Calculated properties

Crystal & Symmetry & Case & Functional & Remark & (-1/-3) transition level above the bulk valence band maximum for the defect at the dislocation core [eV] \\
\hline
InP & F-43m & interstitial Cu at the P core of the 90° Shockley partial, Burgers vector 1/6⟨112⟩, line along ⟨110⟩, glide plane (111), core structure: glide set, with the double-period reconstruction, one defect per 16.7 Å of line & r²SCAN & not checked against measurements; includes the potential of a charged line, which depends on the cell & 0.99 \\